Simulation summary

Ag₅Mg₂Zn₅ (space group C2/m); r²SCAN; formation enthalpy: -0.08 eV atom⁻¹
YCu3(OH)6Cl3 (space group P-3m1); r2SCAN+U; formation enthalpy: -1.40 eV atom⁻¹
HoLi₄Se₈Sm₃ (space group R3̄m); r²SCAN; formation enthalpy: -1.95 eV atom⁻¹
Fe₂La₂LiO₁₂Po₂ (space group P3); r2SCAN+U; formation enthalpy: -1.98 eV atom⁻¹
DyGe₂Pd₂ (space group I4/mmm); r²SCAN; formation enthalpy: -0.84 eV atom⁻¹
Gd₃LuO₁₆V₄ (space group C222); r²SCAN; formation enthalpy: -3.25 eV atom⁻¹
Ni₃Si₂Sr₂ (space group Pmma); r²SCAN; formation enthalpy: -0.46 eV atom⁻¹
Ta3Nb6Rh (space group P21/m); r²SCAN; formation enthalpy: -0.12 eV atom⁻¹
Cu₂Pd₄Pt₃ (space group C2/m); r²SCAN; formation enthalpy: -0.09 eV atom⁻¹
SrMg2Sn2 (space group I4/mmm); r²SCAN; formation enthalpy: -0.51 eV atom⁻¹
Pd6Cu3Ag2 (space group R-3m); r²SCAN; formation enthalpy: -0.06 eV atom⁻¹
TlBa2CuO5 (space group P4/mmm); r²SCAN; formation enthalpy: -1.70 eV atom⁻¹
NiPtSr₂ (space group Amm2); r²SCAN; formation enthalpy: -0.46 eV atom⁻¹
B₄Co₄Er (space group P4₂/nmc); r²SCAN; formation enthalpy: -0.45 eV atom⁻¹
AuPd₉Pt₂ (space group P4/mmm); r²SCAN; formation enthalpy: -0.03 eV atom⁻¹
MnTi₂V₂ (space group I4/mmm); r²SCAN; formation enthalpy: -0.01 eV atom⁻¹
YAuSi (space group P63/mmc); r²SCAN; formation enthalpy: -0.92 eV atom⁻¹
CaPb₂Se₆Sn₃ (space group C2/m); r2SCAN+rVV10; formation enthalpy: -0.81 eV atom⁻¹
Mg2Pd3Au2 (space group C2/m); r²SCAN; formation enthalpy: -0.52 eV atom⁻¹
FeTi₅Zn₄ (space group P4/mmm); r²SCAN; formation enthalpy: -0.23 eV atom⁻¹
Y3MgAl2 (space group P4/mmm); r²SCAN; formation enthalpy: -0.34 eV atom⁻¹
Al₂CFe₄Mn₂ (space group P4/mmm); r²SCAN; formation enthalpy: -0.14 eV atom⁻¹
CsKEu2I6 (space group Amm2); r2SCAN+rVV10; formation enthalpy: -1.78 eV atom⁻¹
Fe₃O₆Ti (space group P1); r2SCAN+U; formation enthalpy: -2.13 eV atom⁻¹
Na₂Ni₂S₄Zr (space group P1̄); r²SCAN; formation enthalpy: -1.20 eV atom⁻¹
YZr2Cu4Si4 (space group Immm); r²SCAN; formation enthalpy: -0.63 eV atom⁻¹
F₅N₃OZr₄ (space group P2₁/c); r²SCAN; formation enthalpy: -3.21 eV atom⁻¹
C₁₆H₃₆I₈N₄O₄Pb₃ (space group P1̄); r2SCAN+rVV10; formation enthalpy: -0.34 eV atom⁻¹
Co₂Ga₇Mg₃ (space group C2/c); r²SCAN; formation enthalpy: -0.20 eV atom⁻¹
YPdAgSi2 (space group I-4m2); r²SCAN; formation enthalpy: -0.69 eV atom⁻¹
Ba₂ClN (space group R3m); r2SCAN+rVV10; formation enthalpy: -1.66 eV atom⁻¹
Ca₂CuP₃Pt₇ (space group I4̄m2); r²SCAN; formation enthalpy: -0.85 eV atom⁻¹